First-principles data

We ran DFT-HSE06 on free-standing 2H-WSe2 monolayer with an adsorbed S atom and found that its stable defect charge q (EF = midgap) is 0.00 e and its sole thermodynamically stable charge is 0.00 e.
We ran PBEsol on HSE06 geometries on As on Al's site in alpha-Al2O3 (R-3c) (charge -3, spin 1/2, about C1 symmetry, nucleus: O with 4 Al at 1.83 to 2.00 Å, 2.89 Å from the atom with the most spin) (remark: this charge is never the stable one) and found that its a_iso(¹⁷O) is -69.9 MHz, its oxygen-17 anisotropic hyperfine constant b, defined by A∥ = a + 2b is -5.98 MHz, its electric quadrupole interaction constant eQV_zz/h of O-17 is 2.05 MHz and its N↑ − N↓ in the atom's Voronoi cell is 0.066 electrons.
We ran scalar-relativistic ωB97M-V on the Al + S system (two neutral atoms in free space) (energies in the center-of-mass system, classical scattering by the repulsive branch of the lowest state identified) (remark: not checked against measurements) and found that its σm at 100 eV is 2.86 Å², its σm at 300 eV is 1.51 Å², its σm at 1000 eV is 0.697 Å² and its σm at 3000 eV is 0.280 Å².
When the IrOF + O⁺ + 2e⁻ channel in the electron ionization of gas-phase IrO2F is calculated with B2GP-PLYP-D3(BJ)//ωB97X-D3(BJ) (remark: not checked against measurements), the 0 K thermochemical threshold energy is 18.20 eV.